Simulation summary

- monoclinic ErCa3LiO5 (#4): HSE (remark: 4f levels left out) theoretical band gap Eg 5.52 eV
- trigonal Ga8In9Cu18SbO36 (#164): r2SCANh theoretical band gap Eg 1.70 eV
- triclinic Li4TeO5 (#2): HSE theoretical band gap Eg 4.95 eV
- tetragonal UThO4 (#123): HSE theoretical band gap Eg 2.79 eV